DFT results

Calculations on a (100) surface slab of SrScIn (approximately 7 Å thick, indexed in the unit cell of the ordered structure) with HSE yield a density of states within about 0.2 eV of the Fermi energy of 0.681 states/eV per atom.

Calculations on a (110)-oriented surface of Pt₂ZnSi₂ (C2/m, monoclinic) (4.1 Å thick film) with N12 yield a density of states within about 0.2 eV of the Fermi energy of 0.483 states/eV per atom.

With GGA-PBEsol, we obtain for a (110)-oriented surface of Sr₂Pd₂Zn₃ (C2/m, monoclinic) (11.4 Å thick film) a density of states within about 0.2 eV of the Fermi energy of 0.480 states/eV per atom.

Calculations on AuSn₂Sb (R3̄m, rhombohedral) with HSE yield a density of states within about 0.2 eV of the Fermi energy of 0.350 states/eV per atom and an average band velocity magnitude at EF of 11.59 10⁵ m/s.

With HSE, we obtain for the (110) surface of TaNbCo (Fmmm) (6.4 Å film) a density of states within about 0.2 eV of the Fermi energy of 0.729 states/eV per atom.

Calculations on the (001) surface of Y6CoCu5 (Immm) (14.4 Å film) with HSE yield a density of states within about 0.2 eV of the Fermi energy of 0.573 states/eV per atom.

With GGA-PBEsol, we obtain for a (101̄0)-oriented surface of WTi₂O₆ (P3̄1m, trigonal) (12.9 Å thick film) (remark: doubtful: the cell isn't fully relaxed) a density of states within about 0.2 eV of the Fermi energy of 0.658 states/eV per atom, a spin polarisation of the electronic states near the Fermi level of -0.19 % and a maximum local spin moment of 0.339 μB.

Calculations on a (110)-oriented surface of TiNbVIr (F4̄3m, cubic) (6.5 Å thick film) with DFT-LDA yield a density of states within about 0.2 eV of the Fermi energy of 1.151 states/eV per atom.

Calculations on a (100)-oriented surface of Mg₃Ag₃Zn₂ (Immm, orthorhombic) (6.7 Å thick film) with HSEsol yield a density of states within about 0.2 eV of the Fermi energy of 0.254 states/eV per atom.

With optB88-vdW, we obtain for Sc₃Sb₂S (P3̄m1, trigonal) a density of states within about 0.2 eV of the Fermi energy of 0.368 states/eV per atom.

Calculations on BaMoF₆ (R3̄, rhombohedral) with r²SCAN (remark: doubtful: the run may have ended in a false, metastable or unconverged electronic or spin state) yield a density of states within about 0.2 eV of the Fermi energy of 0.745 states/eV per atom.

Calculations on V₃Cr (P4/mmm, tetragonal) with GGA-PBEsol yield a density of states within about 0.2 eV of the Fermi energy of 1.405 states/eV per atom and an average band velocity magnitude at EF of 3.724 10⁵ m/s.